Relaxed structures from a DFT study of interstitial O near the interface of orthorhombic HfO2(100) on amorphous SiO2

They can include metastable forms and reference structures, such as a clean host or a free molecule. Learned potentials proposed many of the starting structures, and made any amorphous part.

A periodic cell (Hf50O175Si37, charge +1, net moment 1 μB), relaxed in r2SCAN:
262
Lattice="11.2608 0 0 0.0512 11.2991 0 0 0 25.829" pbc="T T T"
O 9.634 7.991 0.005
O 11.154 10.243 0.025
O 6.698 1.089 0.138
O 2.863 6.029 0.176
O 4.93 7.651 0.206
O 9.262 1.917 0.307
O 0.325 6.77 0.334
O 7.229 8.85 0.262
O 4.842 4.141 0.431
O 2.442 10.926 0.386
Hf 2.406 1.85 0.936
Hf 9.07 4.122 0.944
Hf 1.079 4.961 0.939
Hf 3.538 9.294 1.063
Hf 11.246 8.592 1.174
Hf 6.8 10.696 1.24
Hf 4.615 5.885 1.276
Hf 10.422 0.621 1.427
Hf 5.875 2.793 1.352
Hf 8.192 7.389 1.395
O 8.752 10.707 1.745
O 4.221 1.592 1.784
O 10.862 3.688 1.84
O 6.553 6.181 1.868
O 1.846 8.424 1.886
O 7.675 3.32 2.419
O 2.019 3.398 2.435
O 5.317 10.056 2.39
O 0.947 1.095 2.454
O 9.894 7.905 2.546
O 8.861 5.588 2.568
O 4.153 7.882 2.626
O 6.467 1.014 2.719
O 3.236 5.569 2.668
O 10.996 10.196 2.665
O 0.728 6.1 2.948
O 5.296 3.969 3.049
O 7.48 8.624 2.995
O 3.016 10.669 3.03
O 9.768 1.615 3.123
Hf 4.592 0.511 3.588
Hf 0.266 2.84 3.6
Hf 7.032 5.092 3.628
Hf 2.417 7.297 3.592
Hf 9.238 9.663 3.693
Hf 5.628 8.558 3.939
Hf 7.919 1.807 4.004
Hf 3.418 4.052 4.003
Hf 10.268 6.279 3.996
Hf 1.258 10.84 3.966
O 3.473 1.949 4.465
O 10.297 4.213 4.518
O 5.795 6.492 4.469
O 1.238 8.743 4.489
O 8.059 11.048 4.524
O 0.501 1.287 5.032
O 9.527 8.075 5.036
O 5.04 10.313 5.01
O 7.269 3.553 5.051
O 2.728 5.801 5.11
O 1.666 3.531 5.218
O 8.429 5.803 5.187
O 3.914 8.048 5.219
O 10.662 10.342 5.243
O 6.143 1.29 5.303
O 4.646 4.24 5.722
O 0.155 6.497 5.73
O 6.909 8.784 5.68
O 2.434 11.035 5.726
O 9.115 2.01 5.768
Hf 4.548 6.32 6.239
Hf 0.077 8.595 6.232
Hf 2.288 1.788 6.262
Hf 9.072 4.067 6.261
Hf 6.822 10.845 6.252
Hf 10.324 0.625 6.593
Hf 5.83 2.864 6.63
Hf 1.353 5.105 6.638
Hf 8.082 7.392 6.553
Hf 3.631 9.632 6.579
O 6.393 6.193 7.09
O 1.915 8.486 7.106
O 4.106 1.726 7.181
O 10.889 3.939 7.173
O 8.636 10.782 7.164
O 0.826 1.129 7.62
O 9.86 7.926 7.615
O 5.39 10.191 7.634
O 7.606 3.418 7.699
O 3.148 5.621 7.673
O 8.748 5.653 7.801
O 4.269 7.928 7.816
O 11.013 10.16 7.787
O 6.497 1.136 7.946
O 1.975 3.365 7.921
O 0.764 6.224 8.345
O 7.5 8.513 8.319
O 3.061 10.757 8.349
O 9.729 1.727 8.445
O 5.24 3.922 8.416
Hf 2.506 7.388 8.831
Hf 9.208 9.672 8.82
Hf 4.71 0.62 8.917
Hf 0.174 2.861 8.936
Hf 6.915 5.2 8.864
Hf 10.162 6.383 9.139
Hf 1.221 10.799 9.136
Hf 5.676 8.656 9.245
Hf 7.867 1.945 9.298
Hf 3.419 4.014 9.306
O 1.228 8.728 9.625
O 5.662 6.559 9.658
O 10.27 4.325 9.824
O 3.495 1.927 9.953
O 8.282 11.228 9.965
O 0.583 1.206 10.175
O 2.716 5.799 10.223
O 9.562 8.118 10.196
O 5.117 10.409 10.231
O 10.668 10.302 10.311
O 7.245 3.709 10.38
O 8.36 5.96 10.357
O 3.863 8.143 10.494
O 6.14 1.436 10.588
O 1.592 3.513 10.616
O 6.96 8.916 10.923
O 4.614 4.266 11.04
O 11.264 6.544 10.996
O 9.058 2.218 11.143
O 2.324 10.812 11.053
Hf 4.454 6.361 11.405
Hf 0.15 8.606 11.371
Hf 9.785 0.391 11.516
Hf 2.198 1.545 11.489
Hf 8.966 4.29 11.461
Hf 6.67 10.913 11.626
Hf 1.249 5.247 11.78
Hf 8.203 7.559 11.8
Hf 5.888 3.031 12.092
O 6.37 6.344 12.125
Hf 3.382 9.455 12.227
O 1.817 8.226 12.279
O 10.783 3.993 12.482
O 8.413 10.952 12.556
O 0.068 1.594 12.695
O 2.993 5.8 12.787
O 9.87 8.275 12.832
O 3.606 1.111 12.861
O 10.932 10.397 12.884
O 8.78 5.83 12.951
O 5.175 10.367 13.044
O 6.168 1.26 13.121
O 4.609 7.723 13.119
O 7.469 3.822 13.175
O 1.019 0.67 13.277
O 1.892 3.254 13.255
Si 0.271 3.07 13.531
Si 6.092 7.215 13.539
O 7.278 8.263 13.508
O 4.572 3.459 13.588
Si 4.842 0.534 13.752
O 0.791 5.753 13.75
Si 10.305 9.328 14.006
Si 7.82 5.162 14.113
O 2.748 9.887 14.097
Si 2.269 6.103 14.28
Si 3.19 3.505 14.377
O 6.482 6.005 14.591
O 0.348 8.78 14.748
O 11.046 2.771 14.975
O 2.534 7.441 15.108
Si 1.925 8.947 15.106
O 9.197 9.643 15.129
O 2.889 4.884 15.15
O 4.777 0.69 15.374
O 2.853 2.332 15.443
O 8.722 4.981 15.433
O 0.388 0.316 16.007
Si 4.1 1.833 16.347
Si 11.042 1.777 16.267
O 9.529 7.358 16.367
O 5.015 3.184 16.494
O 9.478 1.585 16.617
Si 9.226 8.94 16.616
O 1.866 9.529 16.63
Si 9.407 5.777 16.685
O 10.789 5.007 17.043
Si 0.635 10.447 17.142
O 7.459 3.136 17.242
O 0.558 2.615 17.403
O 7.807 9.137 17.417
O 10.492 9.633 17.377
Si 6.001 3.635 17.7
Si 8.626 2.216 17.838
O 3.679 1.397 17.85
Si 11.033 3.826 18.146
O 6.06 5.209 18.104
O 8.596 5.621 18.053
O 1.015 11.225 18.507
O 7.94 1.02 18.665
O 9.654 3.142 18.697
Si 7.073 8.925 18.884
O 5.538 2.8 19
Si 7.311 5.834 18.972
O 5.456 9.077 19.153
Si 4.25 1.879 19.315
O 7.299 7.396 19.311
O 0.659 4.348 19.354
O 1.262 6.928 19.688
O 10.004 0.042 19.877
Si 8.417 0.132 19.927
O 7.796 9.968 19.885
Si 0.332 10.948 19.948
O 4.741 0.581 20.115
O 0.471 9.37 20.159
O 3.278 2.686 20.352
O 7.461 5.054 20.371
Si 1.161 5.462 20.373
O 3.053 8.783 20.37
Si 1.532 8.255 20.584
Si 4.665 8.809 20.57
O 2.633 5.128 20.917
O 0.954 0.501 21.124
O 5.08 4.367 21.168
O 8.027 0.908 21.263
O 5.142 7.445 21.31
Si 3.568 3.924 21.4
Si 4.695 0.205 21.694
Si 6.581 4.63 21.657
O 0.175 5.531 21.658
O 5.059 9.932 21.676
O 1.125 7.926 22.122
O 7.229 3.282 22.244
O 3.259 0.475 22.323
Si 7.253 1.687 22.409
Si 1.689 0.697 22.532
O 5.761 1.081 22.533
O 6.491 5.792 22.786
Si 0.457 6.617 22.829
Si 5.441 7.029 22.85
O 3.393 3.684 23.002
O 1.395 2.168 23.141
O 4.071 6.683 23.627
O 1.245 10.907 23.641
O 10.351 6.781 23.667
O 6.153 8.228 23.706
O 8.102 1.424 23.768
O 1.599 6.174 23.871
Si 2.529 2.868 24.107
Si 2.811 6.948 24.64
O 3.324 1.749 24.944
O 2.632 8.48 25.137
Si 10.134 6.441 25.248
Si 5.86 8.686 25.208
Si 1.143 11.082 25.225
Si 7.899 1.935 25.256
O 1.885 3.588 25.475
O 10.629 4.786 25.498
O 7.403 3.433 25.617
O 5.187 10.11 25.6
O 0.586 1.25 25.756
O 8.59 5.895 25.796

A periodic cell (Hf50O175Si37, charge -1, net moment 1 μB), relaxed in r2SCAN:
262
Lattice="11.2608 0 0 0.0512 11.2991 0 0 0 25.829" pbc="T T T"
O 9.633 7.99 0.002
O 11.149 10.238 0.03
O 6.695 1.089 0.122
O 2.857 6.03 0.161
O 4.917 7.656 0.218
O 9.263 1.912 0.279
O 0.329 6.777 0.317
O 7.224 8.857 0.267
O 4.85 4.16 0.405
O 2.436 10.935 0.382
Hf 2.394 1.857 0.942
Hf 9.063 4.126 0.946
Hf 1.079 4.969 0.957
Hf 3.537 9.321 1.106
Hf 11.245 8.59 1.185
Hf 6.801 10.708 1.249
Hf 5.867 2.805 1.34
Hf 4.607 5.887 1.288
Hf 10.416 0.628 1.434
Hf 8.189 7.394 1.404
O 8.751 10.716 1.733
O 4.219 1.603 1.763
O 10.855 3.691 1.828
O 6.546 6.197 1.862
O 1.845 8.427 1.885
O 0.947 1.101 2.442
O 7.664 3.328 2.401
O 2.009 3.41 2.413
O 5.315 10.057 2.385
O 9.89 7.91 2.548
O 8.852 5.598 2.564
O 4.144 7.888 2.644
O 6.458 1.026 2.701
O 3.206 5.577 2.657
O 10.99 10.203 2.665
O 0.713 6.109 2.936
O 5.284 4.003 3.017
O 7.479 8.634 2.988
O 3.015 10.673 3.001
O 9.76 1.629 3.105
Hf 4.594 0.523 3.596
Hf 0.26 2.853 3.608
Hf 7.028 5.108 3.638
Hf 2.413 7.306 3.618
Hf 9.241 9.666 3.713
Hf 7.912 1.82 4.007
Hf 3.414 4.07 4.013
Hf 10.262 6.286 4.016
Hf 5.634 8.564 3.959
Hf 1.259 10.847 3.974
O 3.463 1.971 4.421
O 10.285 4.222 4.502
O 5.795 6.5 4.467
O 1.24 8.756 4.49
O 8.057 11.062 4.502
O 0.496 1.298 5.006
O 7.259 3.567 5.036
O 9.521 8.085 5.041
O 5.039 10.323 4.993
O 2.726 5.816 5.112
O 1.658 3.551 5.196
O 8.427 5.813 5.195
O 3.919 8.054 5.234
O 10.672 10.348 5.241
O 6.139 1.305 5.268
O 9.109 2.022 5.748
O 4.641 4.255 5.71
O 0.161 6.515 5.718
O 6.912 8.792 5.672
O 2.45 11.052 5.697
Hf 2.288 1.809 6.261
Hf 9.058 4.08 6.287
Hf 4.543 6.334 6.276
Hf 0.067 8.608 6.262
Hf 6.817 10.869 6.261
Hf 10.315 0.639 6.605
Hf 5.829 2.874 6.639
Hf 8.073 7.405 6.591
Hf 3.631 9.648 6.597
Hf 1.352 5.124 6.661
O 4.119 1.72 7.111
O 6.384 6.203 7.102
O 1.904 8.512 7.12
O 8.639 10.77 7.133
O 10.882 3.967 7.152
O 0.837 1.133 7.57
O 9.862 7.925 7.62
O 5.392 10.2 7.599
O 7.603 3.432 7.693
O 3.143 5.647 7.686
O 8.731 5.667 7.821
O 4.26 7.947 7.837
O 10.997 10.176 7.799
O 6.509 1.156 7.899
O 1.967 3.395 7.883
O 0.757 6.238 8.346
O 7.493 8.52 8.322
O 3.07 10.756 8.339
O 9.74 1.74 8.402
O 5.228 3.92 8.41
Hf 4.729 0.651 8.915
Hf 0.184 2.874 8.935
Hf 6.903 5.194 8.911
Hf 2.505 7.412 8.88
Hf 9.184 9.702 8.858
Hf 1.234 10.792 9.133
Hf 10.156 6.389 9.173
Hf 7.888 1.929 9.325
Hf 3.406 4.016 9.34
Hf 5.672 8.669 9.287
O 5.639 6.552 9.684
O 1.208 8.729 9.651
O 3.417 1.945 9.788
O 10.253 4.322 9.812
O 8.236 11.218 9.893
O 0.617 1.22 10.083
O 9.549 8.135 10.21
O 5.192 10.445 10.162
O 2.69 5.833 10.256
O 10.671 10.334 10.33
O 7.254 3.7 10.386
O 8.358 5.953 10.388
O 6.156 1.45 10.534
O 3.863 8.185 10.543
O 1.588 3.528 10.598
O 6.966 8.906 10.939
O 11.249 6.543 11.006
O 9.093 2.184 11.136
O 4.578 4.286 11.056
O 2.293 10.815 11.056
Hf 0.112 8.634 11.418
Hf 2.221 1.518 11.497
Hf 8.965 4.249 11.494
Hf 4.408 6.397 11.452
Hf 9.988 0.416 11.638
Hf 6.73 10.956 11.617
Hf 1.215 5.25 11.822
Hf 8.188 7.547 11.831
Hf 5.791 2.974 12.139
O 6.33 6.369 12.151
O 4.114 1.621 12.266
O 1.771 8.241 12.341
Hf 3.287 9.52 12.437
O 10.818 3.956 12.469
O 8.501 10.94 12.494
O 0.322 1.466 12.579
O 2.957 5.823 12.857
O 9.86 8.173 12.869
O 11.005 10.295 12.923
O 5.159 10.406 12.924
O 8.748 5.792 12.971
O 6.261 1.206 13.148
O 1.949 3.252 13.226
O 7.442 3.789 13.201
O 4.575 7.737 13.202
O 2.974 0.291 13.414
Si 0.325 2.862 13.362
O 7.262 8.26 13.541
Si 4.734 0.598 13.593
Si 6.068 7.222 13.573
O 4.62 3.585 13.733
O 0.721 5.821 13.746
Si 10.288 9.288 13.99
Si 7.779 5.128 14.121
Si 2.18 6.089 14.338
Si 3.176 3.541 14.396
O 2.787 9.654 14.391
O 6.464 6.003 14.614
O 11.05 2.696 14.829
O 0.25 8.725 14.88
O 9.137 9.632 15.083
O 2.767 4.862 15.209
O 4.813 0.766 15.261
O 2.394 7.328 15.333
Si 1.797 8.826 15.334
O 2.857 2.346 15.451
O 8.671 4.971 15.466
O 0.387 0.29 15.961
Si 11.072 1.783 16.152
Si 4.134 1.823 16.292
O 9.435 7.37 16.414
O 9.511 1.606 16.541
O 5.033 3.177 16.534
Si 9.11 8.96 16.569
Si 9.371 5.779 16.689
O 1.682 9.463 16.838
O 10.784 5.046 17.02
Si 0.47 10.483 17.171
O 0.59 2.66 17.267
O 7.489 3.085 17.286
O 7.672 9.147 17.355
O 10.3 9.718 17.395
Si 6.029 3.582 17.728
O 3.726 1.356 17.814
Si 8.698 2.18 17.803
Si 11.071 3.831 18.069
O 6.076 5.153 18.149
O 8.616 5.574 18.093
O 0.684 0.08 18.499
O 8.103 0.929 18.618
O 9.729 3.103 18.66
Si 7.005 8.908 18.836
O 5.584 2.728 19.029
Si 7.32 5.812 18.987
O 5.396 9.044 19.148
Si 4.262 1.836 19.288
O 0.688 4.335 19.302
O 7.273 7.386 19.258
O 1.277 6.905 19.668
O 7.72 9.941 19.853
Si 8.379 0.08 19.954
O 0.557 9.377 20.018
Si 0.273 10.949 19.984
O 4.7 0.536 20.119
O 9.984 11.189 20.215
O 3.299 2.669 20.324
Si 1.165 5.437 20.345
O 7.474 5.089 20.42
O 3.063 8.737 20.436
Si 1.529 8.239 20.554
Si 4.671 8.79 20.596
O 2.631 5.103 20.902
O 0.98 0.486 21.117
O 7.847 0.932 21.191
O 5.08 4.376 21.155
O 5.184 7.436 21.326
Si 3.573 3.903 21.38
O 0.178 5.518 21.633
Si 4.672 0.188 21.704
Si 6.57 4.641 21.678
O 5.078 9.922 21.69
O 1.018 7.954 22.07
O 3.239 0.426 22.345
O 7.2 3.289 22.27
Si 7.187 1.694 22.412
Si 1.676 0.684 22.543
O 5.692 1.105 22.561
O 6.473 5.779 22.829
Si 0.43 6.62 22.804
Si 5.443 7.032 22.878
O 3.392 3.665 22.981
O 1.391 2.165 23.13
O 4.059 6.705 23.626
O 1.21 10.904 23.645
O 8.075 1.407 23.742
O 10.33 6.759 23.654
O 6.155 8.231 23.727
O 1.597 6.223 23.831
Si 2.523 2.867 24.104
Si 2.798 6.973 24.646
O 3.315 1.749 24.936
O 2.625 8.5 25.14
Si 7.896 1.93 25.239
Si 10.132 6.44 25.248
Si 5.849 8.692 25.23
Si 1.133 11.081 25.234
O 1.879 3.598 25.461
O 10.627 4.792 25.497
O 7.406 3.432 25.592
O 5.178 10.118 25.606
O 0.578 1.253 25.747
O 8.585 5.897 25.793

A periodic cell (Hf50O175Si37, charge -1, net moment 1 μB), relaxed in r2SCAN:
262
Lattice="11.2608 0 0 0.0512 11.2991 0 0 0 25.829" pbc="T T T"
O 9.647 7.993 0.015
O 11.165 10.236 0.037
O 6.711 1.083 0.125
O 2.877 6.024 0.186
O 4.934 7.646 0.227
O 9.277 1.901 0.273
O 0.339 6.776 0.34
O 7.237 8.854 0.273
O 4.873 4.159 0.406
O 2.453 10.93 0.391
Hf 9.074 4.123 0.945
Hf 2.409 1.852 0.951
Hf 1.092 4.964 0.961
Hf 3.55 9.312 1.111
Hf 11.255 8.593 1.2
Hf 5.883 2.801 1.342
Hf 4.626 5.876 1.306
Hf 6.813 10.703 1.257
Hf 10.427 0.626 1.437
Hf 8.202 7.394 1.414
O 8.761 10.712 1.743
O 4.233 1.604 1.777
O 10.866 3.684 1.827
O 6.564 6.199 1.871
O 1.855 8.431 1.897
O 0.957 1.098 2.445
O 7.675 3.327 2.402
O 2.021 3.406 2.418
O 5.327 10.056 2.398
O 8.867 5.596 2.567
O 9.9 7.91 2.564
O 6.472 1.023 2.713
O 3.216 5.576 2.669
O 4.154 7.888 2.653
O 10.998 10.204 2.677
O 0.724 6.105 2.949
O 5.294 4.011 3.013
O 7.489 8.634 3.001
O 3.027 10.677 3.016
O 9.767 1.626 3.109
Hf 4.607 0.52 3.608
Hf 0.268 2.85 3.611
Hf 7.042 5.108 3.643
Hf 2.421 7.306 3.626
Hf 9.249 9.666 3.726
Hf 7.924 1.816 4.018
Hf 3.424 4.068 4.018
Hf 10.273 6.286 4.024
Hf 5.641 8.563 3.971
Hf 1.269 10.844 3.982
O 3.485 1.97 4.442
O 10.291 4.222 4.503
O 5.799 6.499 4.47
O 1.245 8.754 4.502
O 8.068 11.059 4.523
O 0.507 1.294 5.004
O 7.267 3.564 5.037
O 5.045 10.322 5.013
O 2.737 5.814 5.117
O 9.529 8.087 5.059
O 1.665 3.549 5.19
O 8.435 5.816 5.2
O 3.924 8.058 5.243
O 6.151 1.297 5.292
O 10.68 10.347 5.259
O 4.652 4.253 5.713
O 0.17 6.516 5.727
O 6.918 8.79 5.688
O 2.455 11.049 5.712
O 9.121 2.023 5.756
Hf 2.288 1.809 6.268
Hf 9.067 4.082 6.289
Hf 4.551 6.336 6.278
Hf 0.076 8.61 6.28
Hf 6.823 10.856 6.279
Hf 10.318 0.633 6.615
Hf 5.828 2.873 6.647
Hf 8.096 7.409 6.608
Hf 3.628 9.648 6.618
Hf 1.361 5.119 6.655
O 10.896 3.959 7.141
O 6.399 6.21 7.099
O 1.911 8.511 7.132
O 4.116 1.72 7.157
O 8.64 10.774 7.162
O 0.824 1.145 7.562
O 9.879 7.93 7.647
O 5.392 10.198 7.633
O 7.606 3.425 7.686
O 3.148 5.643 7.681
O 8.749 5.669 7.824
O 4.257 7.937 7.837
O 11.006 10.183 7.827
O 6.498 1.149 7.928
O 2.003 3.374 7.864
O 0.765 6.219 8.348
O 7.507 8.525 8.336
O 9.727 1.725 8.425
O 5.239 3.934 8.404
O 3.061 10.778 8.366
Hf 4.706 0.66 8.948
Hf 0.198 2.876 8.922
Hf 6.915 5.2 8.895
Hf 2.499 7.392 8.892
Hf 9.214 9.705 8.886
Hf 10.183 6.385 9.206
Hf 1.231 10.798 9.196
Hf 7.88 1.905 9.31
Hf 3.409 4.037 9.336
Hf 5.67 8.657 9.271
O 5.652 6.558 9.665
O 1.198 8.711 9.661
O 10.213 4.306 9.794
O 8.21 11.203 9.931
O 3.518 1.984 9.95
O 0.681 1.253 10.059
O 9.561 8.138 10.238
O 5.114 10.424 10.216
O 2.724 5.813 10.25
O 7.276 3.688 10.365
O 8.352 5.974 10.387
O 10.672 10.349 10.382
O 1.546 3.562 10.487
O 3.855 8.176 10.519
O 6.133 1.442 10.558
O 6.907 8.868 10.942
O 4.627 4.291 11.046
O 11.273 6.488 11.032
O 9.104 2.171 11.138
O 2.252 10.827 11.117
Hf 4.427 6.398 11.44
Hf 0.136 8.606 11.443
Hf 2.155 1.655 11.545
Hf 8.969 4.294 11.472
Hf 6.667 10.891 11.607
Hf 9.861 0.335 11.773
Hf 1.236 5.139 11.917
Hf 8.2 7.567 11.854
Hf 5.881 3.03 12.088
O 6.354 6.351 12.15
O 1.818 8.253 12.324
Hf 3.322 9.53 12.315
O 0.363 1.407 12.54
O 10.766 3.938 12.49
O 8.395 10.702 12.499
O 2.991 5.845 12.814
O 3.54 0.96 12.892
O 9.901 8.118 12.901
O 2.11 3.303 12.971
O 8.761 5.804 12.971
O 10.974 10.275 12.974
O 6.16 1.22 13.066
O 5.202 10.321 13.071
O 7.419 3.84 13.162
O 4.599 7.73 13.168
O 9.357 1.899 13.39
Si 10.886 2.58 13.356
O 4.647 3.383 13.614
Si 6.073 7.207 13.569
O 7.281 8.231 13.565
Si 4.847 0.502 13.74
O 0.787 5.821 13.795
Si 10.335 9.219 14.032
Si 7.787 5.149 14.119
Si 3.156 3.461 14.231
O 2.736 9.844 14.215
Si 2.275 6.08 14.323
O 6.46 5.99 14.62
O 0.082 2.704 14.869
O 0.338 8.68 14.869
O 2.905 4.813 15.102
O 9.201 9.577 15.133
O 2.562 7.387 15.212
Si 1.917 8.878 15.199
O 4.826 0.689 15.366
O 2.876 2.309 15.364
O 8.692 4.96 15.451
O 0.454 0.276 15.996
Si 11.187 1.785 16.18
Si 4.109 1.849 16.287
O 9.522 7.324 16.436
O 9.594 1.659 16.497
O 5.053 3.171 16.506
Si 9.22 8.914 16.62
Si 9.413 5.734 16.69
O 1.84 9.468 16.734
O 10.806 4.969 17.02
Si 0.613 10.431 17.158
O 7.509 3.067 17.254
O 0.655 2.614 17.363
O 7.791 9.118 17.411
O 10.45 9.649 17.407
Si 6.05 3.567 17.706
O 3.675 1.414 17.807
Si 8.729 2.165 17.759
Si 11.091 3.789 18.109
O 6.109 5.137 18.142
O 8.644 5.548 18.089
O 8.114 0.9 18.547
O 0.929 11.264 18.516
O 9.734 3.066 18.672
Si 7.08 8.893 18.873
O 5.59 2.716 19.006
Si 7.353 5.791 18.988
O 5.463 9.032 19.151
Si 4.251 1.85 19.276
O 0.675 4.331 19.346
O 7.324 7.363 19.292
O 1.286 6.902 19.691
Si 8.431 0.101 19.909
O 7.779 9.948 19.884
Si 0.338 10.93 19.977
O 4.676 0.528 20.085
O 0.528 9.351 20.13
O 10.051 11.256 20.084
O 3.312 2.678 20.335
O 7.499 5.061 20.418
Si 1.176 5.436 20.373
O 3.085 8.746 20.392
Si 1.561 8.229 20.582
Si 4.694 8.785 20.579
O 2.648 5.106 20.919
O 1.006 0.482 21.127
O 7.936 0.978 21.152
O 5.103 4.369 21.16
O 5.179 7.432 21.329
Si 3.594 3.906 21.392
Si 4.688 0.187 21.672
Si 6.593 4.636 21.682
O 0.196 5.515 21.665
O 5.094 9.921 21.669
O 1.129 7.915 22.117
O 7.227 3.292 22.287
O 3.274 0.432 22.353
Si 7.234 1.692 22.383
Si 1.707 0.681 22.55
O 5.74 1.095 22.495
O 6.493 5.785 22.822
Si 0.472 6.606 22.837
Si 5.452 7.028 22.879
O 3.418 3.664 22.994
O 1.419 2.161 23.139
O 4.074 6.689 23.636
O 8.087 1.389 23.734
O 10.366 6.78 23.672
O 6.158 8.23 23.73
O 1.242 10.9 23.652
O 1.616 6.178 23.878
Si 2.548 2.865 24.114
Si 2.82 6.955 24.664
O 3.339 1.748 24.949
Si 7.91 1.92 25.231
O 2.643 8.485 25.151
Si 5.86 8.685 25.237
Si 1.152 11.078 25.24
Si 10.148 6.444 25.26
O 1.897 3.592 25.47
O 10.641 4.793 25.499
O 7.424 3.423 25.586
O 5.189 10.11 25.617
O 0.595 1.25 25.752
O 8.6 5.899 25.799
